First-principles data

## one Hf atom on free-standing monolayer 1H-MoS2 with three empty S columns about one ring
r2SCAN+rVV10 results
remark: this method missed its lab check
Eb at the lowest-energy site, relative to the free atom (positive = bound): 7.72 eV
ETS (through-sheet penetration, free atom = 0): -5.10 eV
most favorable site energy measured from bulk hafnium: -1.03 eV
transition-state energy for passing through the sheet, relative to bulk Hf: 1.59 eV
energy change from an adatom on the pristine sheet to the most stable site: -4.92 eV
ΔETS for passing through the sheet (ref. adatom on pristine sheet): -2.30 eV

## Zr adatom on free-standing O-doped 1H-MoS2 monolayer (one upper-face S replaced by O)
RPBE on r2SCAN+rVV10 geometries results
remark: the same calculation in r2SCAN+rVV10 missed its lab check; a lower state that displaces an atom of the sheet isn't counted
Eb at the lowest-energy site, relative to the free atom (positive = bound): 3.51 eV
energy change from an adatom on the pristine sheet to the most stable site: -0.99 eV

## one Li atom on free-standing monolayer 1H-MoS2 with O in place of both S atoms of one column
RPBE on r2SCAN+rVV10 geometries results
remark: the same calculation in r2SCAN+rVV10 missed its lab check
Eb at the lowest-energy site, relative to the free atom (positive = bound): 1.82 eV
ETS (through-sheet penetration, free atom = 0): 3.58 eV
energy change from an adatom on the pristine sheet to the most stable site: -0.41 eV
ΔETS for passing through the sheet (ref. adatom on pristine sheet): 4.99 eV

## single Cs atom on freestanding pristine monolayer 1H-MoTe2
RPBE on r2SCAN+rVV10 geometries results
remark: the same calculation in r2SCAN+rVV10 missed its lab check
Eb at the lowest-energy site, relative to the free atom (positive = bound): 0.98 eV
ETS (through-sheet penetration, free atom = 0): 6.65 eV

## single cobalt adatom on a suspended hexagonal SiO2 bilayer without defects
rev-vdW-DF2 on r2SCAN+rVV10 geometries results
remark: the same calculation in r2SCAN+rVV10 missed its lab check
Eb at the lowest-energy site, relative to the free atom (positive = bound): 0.12 eV
ETS (through-sheet penetration, free atom = 0): -0.09 eV

## one Cr atom on unsupported monolayer h-BN with one missing B atom
RPBE on r2SCAN+rVV10 geometries results
remark: the same calculation in r2SCAN+rVV10 missed its lab check
Eb at the lowest-energy site, relative to the free atom (positive = bound): 8.67 eV
ETS (through-sheet penetration, free atom = 0): -7.22 eV
energy change from an adatom on the pristine sheet to the most stable site: -8.80 eV
ΔETS for passing through the sheet (ref. adatom on pristine sheet): -7.35 eV

## Cr adatom on free-standing O-doped 1H-MoS2 monolayer (one upper-face S replaced by O)
HSE06+rVV10 on r2SCAN+rVV10 geometries results
remark: the same calculation in r2SCAN+rVV10 missed its lab check
Eb at the lowest-energy site, relative to the free atom (positive = bound): 1.48 eV
energy change from an adatom on the pristine sheet to the most stable site: -0.26 eV

## one Ir atom on free-standing pristine monolayer 1T-PtSe2
r2SCAN+rVV10 results
remark: this method missed its lab check; may not be converged; a lower state that displaces an atom of the sheet isn't counted
Eb at the lowest-energy site, relative to the free atom (positive = bound): 4.37 eV
most favorable site energy measured from bulk iridium: 3.21 eV

## free-standing monolayer h-BN with a four-atom hole (one N and its three neighbours) whose 6 rim atoms are O-substituted, plus one adsorbed Ru atom
HSE06+rVV10 on r2SCAN+rVV10 geometries results
remark: the same calculation in r2SCAN+rVV10 missed its lab check
Eb at the lowest-energy site, relative to the free atom (positive = bound): 0.61 eV
energy change from an adatom on the pristine sheet to the most stable site: 0.19 eV

## free-standing monolayer h-BN with a four-atom hole (one N and its three neighbours) whose 6 rim atoms are O-substituted, plus one adsorbed Sr atom
r2SCAN+rVV10 results
remark: this method missed its lab check
Eb at the lowest-energy site, relative to the free atom (positive = bound): 1.41 eV
most favorable site energy measured from bulk strontium: 0.57 eV
energy change from an adatom on the pristine sheet to the most stable site: -1.19 eV

## CuAl2 (space group I4/mcm, tetragonal), interstitial-interstitial N–O complex, θ-phase structure, supercell of 96 sites, pair separation 4.42 Å, no shared host neighbors, N with 4 Al neighbors, O with 4 Al neighbors
PBEsol on rescaled r2SCAN geometries results
remark: not checked against measurements
binding energy (positive for attraction): -0.040 eV

## one Rh atom on free-standing monolayer h-BN with a single B vacancy, at 6% biaxial tension
HSE06+rVV10 on r2SCAN+rVV10 geometries results
remark: the same calculation in r2SCAN+rVV10 missed its lab check
Eb at the lowest-energy site, relative to the free atom (positive = bound): 8.36 eV
ETS (through-sheet penetration, free atom = 0): -7.20 eV
energy change from an adatom on the pristine sheet to the most stable site: -6.97 eV
ΔETS for passing through the sheet (ref. adatom on pristine sheet): -5.80 eV

## one Pd atom on free-standing monolayer 1H-MoS2 with two S vacancies, one in each face and as close as they can be, at 2% biaxial tension
RPBE on r2SCAN+rVV10 geometries results
remark: the same calculation in r2SCAN+rVV10 missed its lab check
Eb at the lowest-energy site, relative to the free atom (positive = bound): 3.19 eV
ETS (through-sheet penetration, free atom = 0): -0.32 eV
energy change from an adatom on the pristine sheet to the most stable site: -1.55 eV
ΔETS for passing through the sheet (ref. adatom on pristine sheet): 1.32 eV

## Cu (space group Fm-3m), Mg-N pair (Mg on Cu's site and interstitial N), 108-site supercell, 2.00 Å apart, sharing 4 host neighbours, N beside 5 Cu
DFT-r2SCAN results
remark: not checked against measurements
binding energy (positive for attraction): 0.394 eV

## Bi on free-standing 1L h-BN with a single-ring hexavacancy
RPBE on r2SCAN+rVV10 geometries results
remark: the same calculation in r2SCAN+rVV10 missed its lab check
Eb at the lowest-energy site, relative to the free atom (positive = bound): 3.96 eV
energy change from an adatom on the pristine sheet to the most stable site: -4.07 eV

## single Cu atom on freestanding pristine monolayer 1H-WS2
rev-vdW-DF2 on r2SCAN+rVV10 geometries results
remark: the same calculation in r2SCAN+rVV10 missed its lab check
Eb at the lowest-energy site, relative to the free atom (positive = bound): 1.11 eV
ETS (through-sheet penetration, free atom = 0): 3.55 eV

## one Ni atom on free-standing graphene with a single C vacancy, at 6% biaxial tension
rev-vdW-DF2 on r2SCAN+rVV10 geometries results
remark: the same calculation in r2SCAN+rVV10 missed its lab check
Eb at the lowest-energy site, relative to the free atom (positive = bound): 7.65 eV
energy change from an adatom on the pristine sheet to the most stable site: -5.50 eV

## Al (space group Fm-3m), Ti-F pair (Ti on Al's site and F off-centre on a vacant Al site), 108-site supercell, 4.34 Å apart, on lattice sites 4.88 Å apart, sharing 1 host neighbour, F beside 3 Al
PBEsol on rescaled r2SCAN geometries results
remark: the same calculation in r2SCAN missed its lab check on indium's pairs in Cu and Ag; takes r2SCAN's k-mesh correction, which is too large for this functional; may include binding to the vacancy beside F; the interaction reaches far, so further shells and periodic images may matter; may not be converged with the k-mesh
binding energy (positive for attraction): 0.076 eV

## single Y atom on free-standing monolayer 1H-WS2 with a V_WS6 vacancy complex (one W and its six S neighbours missing)
HSE06+rVV10 on r2SCAN+rVV10 geometries results
remark: the same calculation in r2SCAN+rVV10 missed its lab check; the empty opening is metastable
Eb at the lowest-energy site, relative to the free atom (positive = bound): 8.47 eV
ETS (through-sheet penetration, free atom = 0): -7.82 eV
energy change from an adatom on the pristine sheet to the most stable site: -6.63 eV
ΔETS for passing through the sheet (ref. adatom on pristine sheet): -5.97 eV

## Cs adatom on porous free-standing graphene lacking one six-atom ring, the 6 dangling-bond edge atoms each capped by one H
rev-vdW-DF2 on r2SCAN+rVV10 geometries results
remark: the same calculation in r2SCAN+rVV10 missed its lab check
Eb at the lowest-energy site, relative to the free atom (positive = bound): 1.47 eV
ETS (through-sheet penetration, free atom = 0): 1.70 eV
energy change from an adatom on the pristine sheet to the most stable site: 0.06 eV
ΔETS for passing through the sheet (ref. adatom on pristine sheet): 3.23 eV

## Sn adatom on a free-standing 1T-ZrS2 monolayer with a nearest-neighbour S divacancy across the layer, one vacancy in the top and one in the bottom face
RPBE on r2SCAN+rVV10 geometries results
remark: the same calculation in r2SCAN+rVV10 missed its lab check; the empty opening is metastable
Eb at the lowest-energy site, relative to the free atom (positive = bound): 2.25 eV
energy change from an adatom on the pristine sheet to the most stable site: -0.16 eV

## single iron adatom on suspended monolayer PtS2 (1T polytype) without defects
rev-vdW-DF2 on r2SCAN+rVV10 geometries results
remark: the same calculation in r2SCAN+rVV10 missed its lab check
Eb at the lowest-energy site, relative to the free atom (positive = bound): 3.17 eV
ETS (through-sheet penetration, free atom = 0): -1.40 eV

## one Al atom on free-standing monolayer 1H-MoS2 with two S vacancies, one in each face and as close as they can be
HSE06+rVV10 on r2SCAN+rVV10 geometries results
remark: the same calculation in r2SCAN+rVV10 missed its lab check
Eb at the lowest-energy site, relative to the free atom (positive = bound): 2.92 eV
ETS (through-sheet penetration, free atom = 0): -0.56 eV
energy change from an adatom on the pristine sheet to the most stable site: -1.24 eV
ΔETS for passing through the sheet (ref. adatom on pristine sheet): 1.12 eV

## single Cu atom on free-standing graphene with a C monovacancy whose 3 edge atoms are substituted by N
rev-vdW-DF2 on r2SCAN+rVV10 geometries results
remark: the same calculation in r2SCAN+rVV10 missed its lab check
Eb at the lowest-energy site, relative to the free atom (positive = bound): 3.26 eV
ETS (through-sheet penetration, free atom = 0): -2.05 eV
energy change from an adatom on the pristine sheet to the most stable site: -2.87 eV
ΔETS for passing through the sheet (ref. adatom on pristine sheet): -1.67 eV

## one Mn atom on free-standing monolayer h-BN with a 21.8° tilt boundary of pentagons and heptagons, with B-B bonds
HSE06+rVV10 on r2SCAN+rVV10 geometries results
remark: the same calculation in r2SCAN+rVV10 missed its lab check
Eb at the lowest-energy site, relative to the free atom (positive = bound): 0.14 eV
ETS (through-sheet penetration, free atom = 0): 2.96 eV
energy change from an adatom on the pristine sheet to the most stable site: 0.04 eV
ΔETS for passing through the sheet (ref. adatom on pristine sheet): 3.14 eV

## one Ga atom on free-standing pristine monolayer 1H-MoSe2
rev-vdW-DF2 on r2SCAN+rVV10 geometries results
remark: the same calculation in r2SCAN+rVV10 missed its lab check
Eb at the lowest-energy site, relative to the free atom (positive = bound): 1.12 eV
ETS (through-sheet penetration, free atom = 0): 2.28 eV

## single lead adatom on suspended monolayer TiS2 (1T polytype) without defects
RPBE on r2SCAN+rVV10 geometries results
remark: the same calculation in r2SCAN+rVV10 missed its lab check
Eb at the lowest-energy site, relative to the free atom (positive = bound): 2.76 eV
ETS (through-sheet penetration, free atom = 0): 1.85 eV

## single In atom on freestanding h-BN monolayer with a 21.8° tilt grain boundary of pentagon-heptagon (5-7) pairs containing B-B bonds
rev-vdW-DF2 on r2SCAN+rVV10 geometries results
remark: the same calculation in r2SCAN+rVV10 missed its lab check
Eb at the lowest-energy site, relative to the free atom (positive = bound): 0.75 eV
ETS (through-sheet penetration, free atom = 0): 6.19 eV
energy change from an adatom on the pristine sheet to the most stable site: -0.46 eV
ΔETS for passing through the sheet (ref. adatom on pristine sheet): 6.48 eV

## one Pb atom on free-standing monolayer 1H-MoSe2 with a vacancy of one Mo and all its six Se neighbours
r2SCAN+rVV10 results
remark: this method missed its lab check; the empty opening is metastable
Eb at the lowest-energy site, relative to the free atom (positive = bound): 6.25 eV
most favorable site energy measured from bulk lead: -3.15 eV

## one Ag atom on free-standing monolayer 1H-MoS2 with one S vacancy in the upper face, at 2% biaxial tension
RPBE on r2SCAN+rVV10 geometries results
remark: the same calculation in r2SCAN+rVV10 missed its lab check
Eb at the lowest-energy site, relative to the free atom (positive = bound): 1.67 eV
ETS (through-sheet penetration, free atom = 0): 3.45 eV
energy change from an adatom on the pristine sheet to the most stable site: -1.74 eV
ΔETS for passing through the sheet (ref. adatom on pristine sheet): 3.38 eV

## Li single atom + V_S(top) in free-standing 1T-HfS2 monolayer
HSE06+rVV10 on r2SCAN+rVV10 geometries results
remark: the same calculation in r2SCAN+rVV10 missed its lab check; a site away from the opening is lower
Eb at the lowest-energy site, relative to the free atom (positive = bound): 2.49 eV
energy change from an adatom on the pristine sheet to the most stable site: 0.26 eV

## one Mn atom on free-standing monolayer 1H-MoSe2 with two Se vacancies, one in each face and as close as they can be
HSE06+rVV10 on r2SCAN+rVV10 geometries results
remark: the same calculation in r2SCAN+rVV10 missed its lab check
Eb at the lowest-energy site, relative to the free atom (positive = bound): 2.81 eV
energy change from an adatom on the pristine sheet to the most stable site: -2.14 eV